Calculated properties

Q: What does r²SCAN give for tetragonal Mn4 Pt1 [I4/m] (remark: not the ground state; doubtful)?
A: The n(589 nm) is 3.800 and the n(193 nm) is 1.146.

Q: What does r²SCAN give for IrGe [Pnma] (remark: doubtful)?
A: The n(589 nm) is 3.493.